DFT results

- TaTiSiGe(100) surface (Pmmn, No. 59), 5.4 Å slab: DFT-PBEsol density of states within about 0.2 eV of the Fermi level 0.829 states/eV per atom
- Ni<sub>2</sub>GeSi (Pmm2, No. 25): DFT (LDA) density of states within about 0.2 eV of the Fermi level 0.311 states/eV per atom, mean Fermi velocity 5.773 10⁵ m/s